First-principles data

Calculations on CsLi2CeCl6 (R-3, rhombohedral) with r2SCAN+U yield an energy above hull of 41 meV/atom and a density of 2.54 g/cm³.